First-principles data

At the r²SCAN ΔSCF on HSE06 geometries level, a Ge atom (bonded to 1 F at 1.73 Å, 1 O at 1.74 Å and 2 Ge at 2.43 to 2.47 Å; bonded to the added F; 0.9 Å into the Ge from the interface) at a Ge dangling bond (backed by two Ge and one O) with added F (charge 0; 0.1 Å into the Ge from the interface) in a stack of GeO2 film on the Ge(001) substrate (remark: atoms' shifts narrowly missed their lab check; one small model of the interface) shows a Ge 2p XPS chemical shift from the mean binding energy inside the defect-free germanium of 0.92 eV. At the HSE06 ΔSCF on r²SCAN geometries level, a pair made of Mg-site Li and Mg-site B in Mg1 O1 in Fm-3m (charge 0, atom: Li with 6 O at 2.00 to 2.24 Å and 1 B at 2.43 Å, part of the defect) (remark: such values missed their lab check, which had only other elements) shows a Li 1s XPS chemical shift vs. Li on the Mg site (q = -1) of 0.62 eV. According to optB88-vdW//rev-vdW-DF2, the reaction Si2H6* → 2 SiH3* on Ni-terminated δ-Ni2Si(100) (axes b < a < c) precovered with 5.7 Cl per nm² (A = 1.05 nm²) (remark: not checked against measurements; the layer rearranges into a higher form than its reference, and a lower one may exist; it may split as it lands) has a reaction energy E_rxn, non-interacting separate adsorbates of -1.10 eV. According to rev-vdW-DF2, Sc in place of one Ru atom 0.7 Å below the Ru(10-10) surface has a signed vertical distance of Sc above the clean slab's top atoms of -0.33 Å, a Sc displacement from the ideal lattice site of 0.36 Å, a shortest Sc–Ru distance of 2.68 Å, an AIM atomic charge q_Sc of 1.35 e and a maximum host-atom displacement Δr_max of 0.13 Å. At the r²SCAN level, GaP (F-43m) with Sn replacing 3.12% of the Ga atoms (7.7×10²⁰ cm⁻³) (periodic charge-neutral doping, pristine r2SCAN lattice constants) (remark: the same calculation in HSE06 missed its lab check) shows a relative shift in the optical (conductivity) effective mass caused by the spin–orbit interaction (undoped host, rigid-band model, matched electron concentration) of 0.0 %. According to PBEsol, the band of the umbrella of CH3 bonded to Al (one mode per cell) at the reacting site after the step AlMe3 → AlMe2* + Me* on uncovered (111) face of rhodium (simulation cell of 1.0 nm²) (remark: such values missed their lab check in r2SCAN+rVV10; the product may have lower forms) has a harmonic frequency of 1138 cm-1. At the RPBE//r²SCAN+rVV10 level, the reaction HBr(g) → HBr(surface, split or whole) on TiO2-terminated (001) surface of tetragonal SrTiO3, bare before adsorbing 2.5 HBr per nm² (cell area 1.21 nm²) (remark: not checked against measurements; a rebuilt layer, which a real surface needn't reach) shows an avg. reaction energy, zero to current coverage of -1.22 eV and a ΔE_r averaged over the coverage interval starting at 0.8 nm⁻² and ending at this coverage of -1.12 eV. At the r²SCAN+rVV10 level, one He atom in MgAl2O4 with an amorphous structure (at one cell's bottleneck, in a ring of 2 Al, 2 Mg and 4 O atoms, centred 1.87 Å from the nearest atom of the undisturbed glass, closest contact He to Al 2.05 Å) (remark: not checked against measurements; a learned potential made the glass) shows a permeation energy barrier ΔE_perm (top of the easiest pathway through the glass, with the free gas as zero) of 1.23 eV, a migration energy E_m (deepest site to the peak of the lowest-barrier path across the glass) of 1.18 eV and a ZPE correction to the permeation barrier of 0.08 eV. According to RPBE on r²SCAN+rVV10 geometries, one Cd atom on free-standing monolayer 1H-MoSe2 with two Se vacancies, one in each face and as close as they can be (remark: the same calculation in r2SCAN+rVV10 missed its lab check) has a binding energy at the most stable site, relative to the free atom (positive = bound) of -0.58 eV, a penetration transition-state energy vs. free atom of 3.09 eV, a most favourable site energy, adatom on the perfect sheet taken as zero of 0.43 eV and a transition-state energy for passing through the sheet, relative to an adatom on the pristine sheet of 2.93 eV. At the LAK on r²SCAN geometries level, a Ga atom (bonded to 4 O and 1 H; to 5 O without the defect; 1.73 Å from the defect) at an O vacancy holding one H (charge -1; as H on metal; the missing O was bonded to 1 Ga and 3 Zn; nearest metals Zn at 1.7 Å, Ga at 1.7 Å, Zn at 1.8 Å, Zn at 2.1 Å and Zn at 3.7 Å) in amorphous gallium zinc oxide with an atomic Ga:Zn ratio of 1:1 (remark: such values missed their lab check; a learned potential made the glass; it may ionize in a larger cell; metals trap two of the electrons) shows a ⁷¹Ga quadrupolar coupling constant C_Q of 10.1 MHz. According to r²SCAN, K in an interstitial position in C-type Sc2O3 (remark: this charge state isn't settled) has a QTAIM charge of the K atom with the defect in the -1 charge state of 0.70 e. According to CCSD(T)//ωB97X-D3(BJ), the gas-phase proton-transfer reaction Si(CH3)3(NH2) + NH3 → Si(CH3)2(NH2)2 + CH4 has a reaction enthalpy ΔH_r (298 K) of -67.4 kJ mol⁻¹. According to RPBE//rev-vdW-DF2, breakdown of SiI3OCH(CH3)2 already adsorbed on Si/Ti-terminated Ti5Si3(0001) into CH3CH(CH3)O* and SiI3* (remark: the program warned about an electronic state; an adsorbate has partly split; it probably has a faster way to split; further bonds break past the saddle) has an activation energy from the adsorbed reactant of 0.51 eV. According to PBEsol ΔSCF on r²SCAN geometries, N on O's site next to a vacancy of O in α-SnO in P4/nmm (charge -1, atom: N with 4 Sn at 2.15 to 2.20 Å and 3 O at 2.77 to 2.78 Å, part of the defect) (remark: such values missed their lab check) has a N 1s XPS chemical shift vs. N on the O site (q = -1) of 0.12 eV. At the r²SCAN level, an O atom (bonded to 2 In and 1 Ga; 3.02 Å from the defect) at interstitial H (charge -1; as a hydroxyl; nearest metals Ga at 2.4 Å, In at 2.8 Å, In at 3.0 Å, In at 3.2 Å and Ga at 3.2 Å) in amorphous In-Ga-Zn-O (In:Ga:Zn = 3:2:1) (remark: such values missed their lab check; a learned potential made the glass; it may ionize in a larger cell; metals trap two of the electrons, and in HSE06 such forms are almost never as stable as charge +1; includes a lasting rearrangement of the glass) shows a ¹⁷O NMR quadrupolar coupling parameter C_Q of 6.42 MHz and a η (EFG) of 0.34. At the RPBE//rev-vdW-DF2 level, cleavage of SiH3Cl* into SiH3* + Cl* on a TaSi2(10-12) slab terminated by Si and pre-covered by 3.9 N(CH3)2 per nm² (A = 1.53 nm²) (remark: the layer rearranges into a higher form than its reference, and a lower one may exist) shows a transition-state energy relative to the gas-phase reactant of 2.21 eV. At the HSE06 ΔSCF on r²SCAN geometries level, an In atom (neighbours O at 2.05, 2.13, 2.15, 2.28 and 2.29 Å; H at 1.92 Å; nearest metal In at 3.19 Å; 1.92 Å from the defect) at interstitial H (charge -1; as H on metal; nearest metals In at 1.9 Å, In at 2.1 Å, Ga at 2.3 Å, Ga at 2.6 Å and In at 2.8 Å) in amorphous In-Ga-Zn-O (In:Ga:Zn = 10:1:1) (remark: not checked against measurements; a learned potential made the glass; usually not the lowest form at this charge; without the cell's charged background, about 0.2 eV higher per unit of positive charge) shows a core-electron binding energy shift ΔCEBE of In 3d from the In mean in the defect-free film of -0.42 eV. According to PBEsol (partly with r²SCAN force constants) + T-matrix and Boltzmann transport, Sr on Ga's site in ZnInGaO4 in R3m (ordered model, charge -1, no free-carrier scattering, 1e20 defects/cm³, 300 K, relaxation-time approximation) (remark: the same calculation in r2SCAN missed its lab check on dopants that give free carriers; the defect's scattering is probably a little low; the real, disordered material conducts heat much less well) has a phonon frequency at 50% cumulative lattice thermal conductivity of 1.3 THz and a phonon MFP at 50% thermal conductivity accumulation of 220 nm. At the HSE06 on r²SCAN+rVV10 geometries level, wurtzite AlN with Mg on 8.33% of the cation sites and Si on 8.33% of the cation sites ((0001) film at -3% biaxial strain, one quasi-random Al40Mg4Si4N48 cell, uniform polarization reversal through the layered hexagonal structure) (remark: not checked against measurements) shows a ferroelectric switching barrier of 661.9 meV per formula unit. According to ωB97M-V/C-PCM//B3LYP-D4, the aqueous reaction H2O + Si(OH)3(SiH2PH2) → Si(OH)4 + SiH3(PH2) (undissociated molecules at 1 mol/L in pure water, no explicit solvent) (remark: checked against only a few measurements) has a ΔG_rxn at 25 °C of -133.5 kJ mol⁻¹. According to r²SCAN, interstitially incorporated La in amorphous La2Si2O7 (mean of per-cell minimum-energy sites) (remark: not checked against measurements; a learned potential made the glass) has a (3+/+) transition level above the valence band of 3.71 eV. At the r²SCAN level, wurtzite-type AlN with magnesium substituted on 8.33% and zirconium on 8.33% of the cation sites ((0001) film, +2% biaxial strain, Al40Mg4Zr4N48 SQS cell, homogeneous polarization switching via the h-BN-like structure) (remark: not checked against measurements) shows a ferroelectric switching barrier of 201.9 meV per formula unit, an energy difference between the reversed and initial states at fixed dopant positions of 0.8 meV per formula unit and a ferroelectric polarization P_s along c, half of the total reversal 2P_s of 112.9 μC/cm2. At the r²SCAN-D4//ωB97X-D3(BJ) level, the gas-phase proton-transfer reaction SiHI2NH2 + NH3 → SiI2(NH2)2 + H2 shows a reaction enthalpy ΔH_r (298 K) of -68.4 kJ mol⁻¹. At the transition-state theory with Eckart tunneling on PW6B95-D3(BJ)//ωB97X-D3(BJ) level, the gas-phase abstraction Ir(EtCp)(CO)2 + O → Ir(cyclo[C(CH2CH2)CHCHCHCH])(CO)2 + OH (remark: not checked against measurements) shows a log₁₀ of the second-order rate constant (cm³ molecule⁻¹ s⁻¹) in the infinite-pressure limit at 100 °C of -9.8, a log₁₀ of the second-order rate constant (cm³ molecule⁻¹ s⁻¹) in the infinite-pressure limit at 200 °C of -10.3, a log₁₀ of the second-order rate constant (cm³ molecule⁻¹ s⁻¹) in the infinite-pressure limit at 300 °C of -10.7 and a log₁₀ of the second-order rate constant (cm³ molecule⁻¹ s⁻¹) in the infinite-pressure limit at 400 °C of -10.9.